Computed values

At the GGA-PBEsol level, NbP (P-6m2) shows a lattice parameter a of 3.291 angstrom, a c lattice constant of 3.321 angstrom, a density ρ of 6.606 g/cm3, an average nearest-neighbor distance of 2.523 angstrom and a shortest interatomic distance of 2.523 angstrom. Experiment gives NbP (β, I41md) a density of 6.48 g/cm³.
At the r²SCAN level, Si replacing As in BaAgAs (P6_3/mmc) (1/8 substitution) shows a lattice parameter a of 4.597 angstrom, a c lattice constant of 9.146 angstrom, a ⟨d⟩ from the doped site to its 3 NNs of 2.543 angstrom and a relative change in volume per atom of 0.371 %.
At the GGA-PBEsol level, Sc replacing Hf (site 2 of 3) in Hf2TiC3 (P2/m) (x_Sc = 25%) shows a lattice parameter a of 5.524 angstrom, a length of lattice vector b of 3.190 angstrom, a c lattice constant of 7.829 angstrom, a ⟨d⟩ from the doped site to its 6 NNs of 2.324 angstrom and a relative change in volume per atom of -0.066 %.
At the PBE+D3(BJ) level, P replacing S (site 2 of 3) in SnSSe (P3m1) (1/12 substitution) shows a lattice parameter a of 3.777 angstrom, a c lattice constant of 17.41 angstrom, a ⟨d⟩ from the doped site to its 3 NNs of 2.604 angstrom and a relative change in volume per atom of -1.389 %.